Computed values

Compound, Space group, System, Theory, Remark, Surface energy per unit area [J/m2]
MgZnO2 (100), Pmmn, 4.5 Å film, DFT (LDA), doubtful: it includes the strain energy of another functional's geometry, 2.6